GaTe (gallium monotelluride), two-dimensional structure | DFT (PBE) | VBM depth below vacuum: 5.27 eV
SnZrGe2O8 in #2 | DFT (PBEsol) | bulk elastic modulus: 235 GPa